Simulation summary

Within DFT-PBEsol, Pt_Ir in Cu3Au-type Ir3V (1/24 substitution) is found to have a DOS within ~0.4 eV of EF of 0.685 states/eV per atom.
Within DFT-PBEsol, AgMgF4 (space group P2_1/c) is found to have a DOS within ~0.4 eV of EF of 0.411 states/eV per atom.
Within r2SCAN+SOC, Al5Ag (space group P4/mmm) is found to have a DOS within ~0.4 eV of EF of 0.349 states/eV per atom.
Within DFT-r2SCAN, Zn_Au (site 3 of 4) in Ag2Au9Pd (space group P4/mmm) (1/36 substitution) is found to have a DOS within ~0.4 eV of EF of 0.274 states/eV per atom.
Within DFT-PBEsol, Fe8Co6MnNi (space group Fmmm) is found to have a DOS within ~0.4 eV of EF of 0.960 states/eV per atom, a spin polarization ratio near the Fermi energy of -39.18 %, a maximum site-projected spin moment of 2.726 μB and a mixing energy relative to Fe4Co3Ni and Fe4Co3Mn in the Pmmm structure of 1.954 meV per atom.
Ga5Co6Ge (space group Cmmm) was studied in DFT-PBEsol, where its DOS within ~0.4 eV of EF equals 0.577 states/eV per atom, its spin polarization ratio near the Fermi energy equals 20.22 %, its GH equals 63.67 GPa, its Young's modulus (Voigt–Reuss–Hill average) equals 172.5 GPa, its maximum site-projected spin moment equals 0.378 μB and its polycrystalline Poisson's ratio ν (Hill average) equals 0.355.
Within DFT-HSE06, FeMnGe (space group P31m) (remark: doubtful: this method may have relaxed the cell to another structure than the given one) is found to have a DOS within ~0.4 eV of EF of 0.360 states/eV per atom, a spin polarization ratio near the Fermi energy of -8.33 % and a maximum site-projected spin moment of 3.877 μB.
A neutral Pt vacancy in Pt2Pd5Al (space group Pbam) (32-atom cell) was studied in rVV10, where its DOS within ~0.4 eV of EF equals 1.033 states/eV per atom.
Within DFT-PBEsol, Cu_Co in inverse Heusler CoFe2Ge (12.5% Cu doping) is found to have a DOS within ~0.4 eV of EF of 0.666 states/eV per atom, a spin polarization ratio near the Fermi energy of -10.88 %, a net spin magnetic moment per cell of 39.67 μB and a maximum site-projected spin moment of 2.620 μB.
Neutral Ga_Ti (next to 3 As, 3 Ga and 2 Ti) in Ga3Ti10As3 (space group P-62m) (supercell size: 48 atoms) was studied in DFT-PBEsol, where its DOS within ~0.4 eV of EF equals 0.775 states/eV per atom.
Within DFT-PBEsol, neutral Va_Mg (next to 12 Mg) in ScMg7 (space group I4/mmm) (supercell size: 72 atoms) is found to have a DOS within ~0.4 eV of EF of 0.571 states/eV per atom.
Within DFT-HSE06, CsCl-type InPd is found to have a DOS within ~0.4 eV of EF of 0.266 states/eV per atom.